Computed values

SiI₃N(CH₃)₂ adsorbate on the Si/Ti-terminated Ti₅Si₃(0001) facet | rev-vdW-DF2 (remark: the program warned about an electronic state) | shortest N-Ti distance (adsorbate N, surface Ti): 2.42 Å | shortest I-Ti distance (adsorbate I, surface Ti): 2.85 Å | C-N bond length of the adsorbed species: 1.50 Å | N-Si bond length of the adsorbed species: 1.81 Å | maximum Si–I bond distance in the adsorbate: 2.51 Å
NH2 adsorbed on TiN(111), with a full layer of F in the places of the next N, coverage 1.08 per nm², intact | rev-vdW-DF2 (remark: an idealized termination; a bond of the surface opens) | shortest adsorbate–surface N–Ti distance: 2.16 Å